Simulation summary

- Zr$_3$TiN$_4$O$_2$ (Amm2, No. 38): DFT (LDA) ΔH$_{mix}$ relative to Zr$_2$N$_2$O (I4/mmm) and Ti$_2$N$_2$O (I4/mmm) 24.05 meV/atom